First-principles data

Formula & System & Functional & Remark & Result \\
\hline
Nb_Ti substitutional defect in amorphous Ti42Si8N50 & averaged over sites & r2SCAN & not checked against measurements; a learned potential made the glass; sites were chosen for an easy hop of the host's atom & defect-pair binding energy with a neighbouring V_Ti (positive: attractive, negative: repulsive) -0.03 eV; migration energy for exchange with a neighbouring Ti vacancy 1.28 eV \\
Be_Ti substitutional defect in amorphous TiB2 & averaged over sites & RPBE on r2SCAN geometries & not checked against measurements; a learned potential made the glass; some hops differ from the host atom's; sites were chosen for an easy hop of the host's atom & defect-pair binding energy with a neighbouring V_Ti (positive: attractive, negative: repulsive) 0.01 eV \\
Au_Ti substitutional defect in amorphous Ti42Si8N50 & averaged over sites & PBEsol on r2SCAN geometries & not checked against measurements; a learned potential made the glass; some hops don't start from their lowest state; only 1 site gave a value; sites were chosen for an easy hop of the host's atom & defect-pair binding energy with a neighbouring V_Ti (positive: attractive, negative: repulsive) -0.73 eV \\
Li_Ti substitutional defect in amorphous Ti42C17N41 & averaged over sites & RPBE on r2SCAN geometries & not checked against measurements; a learned potential made the glass; only 1 site gave a value; sites were chosen for an easy hop of the host's atom & defect-pair binding energy with a neighbouring V_Ti (positive: attractive, negative: repulsive) 0.38 eV; Q − Q_self for the vacancy hop, with Ti as the self-diffusing atom (barrier difference less binding) -1.22 eV \\